Calculated properties

CuCr4AlSe8 in F-43m was studied in GGA-PBEsol, where its average volume per atom equals 19.9 A^3/atom.

Ti$_4$CrC$_2$N$_3$ in R3m, No. 160 was studied in r²SCAN-L, where its magnetic moment equals 0.21 μB per atom.

Within r²SCAN, B$_2$Al$_2$NP$_3$ in P3m1, No. 156 (+1% uniaxial strain parallel to [11$\bar{2}$0]) is found to have a DOS within ~0.2 eV of E$_F$ of 0.034 states/eV per atom, an E(ε) − E(0) of 0.970 meV per atom and an axial stress under uniaxial loading (tensile positive) of 2.434 GPa.

Within GGA-PBEsol, Sb$_2$Ga$_2$P$_3$As in P3m1, No. 156 is found to have a theoretical energy gap of 0.00 eV.